| Formula | Space group | Case | Theory | Remark | LTC at room temperature with the defect modelled solely by its mass difference ΔM [W m-1 K-1] |
|---|---|---|---|---|---|
| 4H-silicon carbide | P63mc, no. 186 | Al(C), 4H structure, h site of the C sublattice, defect charge -1, 1 × 10^20 defects per cm³, scattering by free carriers omitted, mean over directions | r2SCAN + T-matrix and Boltzmann transport | this method missed its lab check on dopants that give free carriers | 373 |